## Hf2SnSiO8 (Cmm2)
r²SCAN results
remark: without LO-TO splitting
top optical phonon: 828 cm⁻¹

## Ir<sub>2</sub>ZnSi (P4/mmm, tetragonal)
HSE results
remark: without LO-TO splitting
top optical phonon: 427 cm⁻¹

## CaMgAsCl (R-3m, rhombohedral)
HSE06+D3 results
remark: without LO-TO splitting
top optical phonon: 304 cm⁻¹

## In<sub>2</sub>AlP<sub>2</sub>As (P3m1, trigonal)
N12 results
remark: without LO-TO splitting
top optical phonon: 437 cm⁻¹

## Sr<sub>2</sub>CdAsSb (Cmc2<sub>1</sub>, orthorhombic)
PET-OMat-S (machine-learned potential) results
remark: without LO-TO splitting
top optical phonon: 158 cm⁻¹

## In<sub>3</sub>Al<sub>3</sub>P<sub>5</sub>As (Cm, monoclinic)
HSE results
remark: without LO-TO splitting
top optical phonon: 440 cm⁻¹

## ScGaF<sub>6</sub> (Fm-3m, cubic)
GGA-PBEsol results
remark: without LO-TO splitting
top optical phonon: 663 cm⁻¹

## TaMo<sub>4</sub> (I4/m, tetragonal), under biaxial strain of +3.6% in the (001) plane, other dimensions fixed
HSE results
remark: without LO-TO splitting
top optical phonon: 237 cm⁻¹

## Cs<sub>3</sub>RbN<sub>6</sub>I<sub>2</sub> (P4, tetragonal)
GGA-PBEsol results
remark: without LO-TO splitting
top optical phonon: 2089 cm⁻¹

## YSc<sub>3</sub>O<sub>8</sub> (Cm, monoclinic), biaxial ε<sub>∥</sub> = +1.6%, (010) plane
r²SCAN results
remark: without LO-TO splitting
top optical phonon: 939 cm⁻¹

## Rh<sub>2</sub>Ni<sub>2</sub>Mg<sub>3</sub>In (Fmmm, orthorhombic), biaxial ε<sub>∥</sub> = -3%, (100) plane
GGA-PBEsol results
remark: without LO-TO splitting
top optical phonon: 366 cm⁻¹

## rubidium hafnium chloride (Rb<sub>2</sub>HfCl<sub>6</sub>) (P-3m1, trigonal)
PET-OMat-S (machine-learned potential) results
remark: without LO-TO splitting
top optical phonon: 319 cm⁻¹

## Mg<sub>2</sub>Hg<sub>2</sub>S<sub>3</sub>Te (Cmmm, orthorhombic)
AM05 results
remark: without LO-TO splitting
top optical phonon: 238 cm⁻¹

## In<sub>4</sub>AlP<sub>4</sub>Sb (Imm2, orthorhombic), +1.5% strain along [010], no Poisson relaxation
r²SCAN results
remark: without LO-TO splitting
top optical phonon: 387 cm⁻¹

## K<sub>2</sub>Ca<sub>2</sub>BiAs (P4mm, tetragonal), biaxial ε<sub>∥</sub> = -0.75%, (001) plane
GGA-PBEsol results
remark: without LO-TO splitting
top optical phonon: 210 cm⁻¹

## LiO2Cl (Cmcm), at 3 GPa
BEEF-vdW results
remark: without LO-TO splitting
top optical phonon: 808 cm⁻¹

## Ir<sub>2</sub>Rh<sub>2</sub>Cu (Cm, monoclinic), external pressure of 10 GPa
PET-OMAD-S (machine-learned potential) results
remark: without LO-TO splitting
top optical phonon: 246 cm⁻¹

## NbNiGe (I4/mmm, tetragonal)
GGA-PBEsol results
remark: without LO-TO splitting
top optical phonon: 304 cm⁻¹

## ordered AlAs<sub>0.5</sub>Sb<sub>0.5</sub> (P-4m2, tetragonal), biaxial ε<sub>∥</sub> = -2.4%, (001) plane
HSE results
remark: without LO-TO splitting
top optical phonon: 382 cm⁻¹

## silver tetrathiophosphate (Ag<sub>3</sub>PS<sub>4</sub>) (Pmn2<sub>1</sub>, orthorhombic), biaxial ε<sub>∥</sub> = +0.5%, (001) plane
r²SCAN results
remark: without LO-TO splitting
top optical phonon: 531 cm⁻¹

## Cd2Zn3S2Se3 (Imm2), +1% biaxial strain in the (001) plane
GGA-PBEsol results
remark: without LO-TO splitting
top optical phonon: 291 cm⁻¹

## In<sub>4</sub>SbBi<sub>3</sub> (P-43m, cubic)
HSE results
remark: without LO-TO splitting
top optical phonon: 162 cm⁻¹

## BiMoN3 (Cmcm), -3% biaxial strain in the (001) plane, other dimensions held
PET-OMat-S (machine-learned potential) results
remark: without LO-TO splitting
top optical phonon: 855 cm⁻¹

## CdZn3S3Se (R3m), +3% shear strain between [0001] and [11-20]
Stillinger-Weber (force field) results
remark: without LO-TO splitting
top optical phonon: 456 cm⁻¹

## MgCu<sub>2</sub>SnOSe<sub>3</sub> (Cm, monoclinic)
r²SCAN results
remark: without LO-TO splitting
top optical phonon: 528 cm⁻¹

## MgZr<sub>2</sub>Rh (P4mm, tetragonal), +1.5% strain along [110], no Poisson relaxation
r²SCAN results
remark: without LO-TO splitting
top optical phonon: 279 cm⁻¹

## PdCu<sub>4</sub> (I4/m, tetragonal), uniaxial strain ε = +0.75% along [001]
GGA-PBEsol results
remark: without LO-TO splitting
top optical phonon: 232 cm⁻¹

## Zr<sub>3</sub>Au<sub>6</sub>Fe<sub>2</sub>Co (C2/m, monoclinic), lattice parameters set to Zr<sub>3</sub>Ir<sub>6</sub>Fe<sub>2</sub>Co values
GGA-PBEsol results
remark: without LO-TO splitting
top optical phonon: 272 cm⁻¹

## K<sub>2</sub>MgGeTe<sub>4</sub> (I-42m, tetragonal), lattice parameters set to K<sub>2</sub>MgSnTe<sub>4</sub> values
HSE results
remark: without LO-TO splitting
top optical phonon: 259 cm⁻¹

## dirubidium tetrachlorochromate (Rb<sub>2</sub>CrCl<sub>4</sub>) (I4/mmm, tetragonal)
GGA-PBEsol results
remark: without LO-TO splitting
top optical phonon: 271 cm⁻¹

## AgGaSe<sub>2</sub>O<sub>8</sub> (C2/m, monoclinic)
GGA-PBEsol results
remark: without LO-TO splitting
top optical phonon: 915 cm⁻¹

## Ca4AuCu (I422), +2% biaxial strain in the (001) plane
r²SCAN results
remark: without LO-TO splitting
top optical phonon: 185 cm⁻¹